Calculated properties

orthorhombic Ag2Te3Ti (Cmc21) was studied in PBE0, where its theoretical band gap equals 1.58 eV.
the (10-10) hexagonal CaInPt2 surface (P63/mmc) (11.8 Å thick film) was studied in rev-vdW-DF2, where its theoretical band gap equals 0.00 eV.
Within hybrid DFT (HSE06), rhombohedral CaO6PbSrZr (R3) is found to have a theoretical band gap of 4.05 eV.
Within HISS, the (010) orthorhombic ordered Sn0.25Si0.25Ge0.5 surface (Pmc21) (H-passivated thin film, t = 14.2 Å) is found to have a theoretical band gap of 1.12 eV.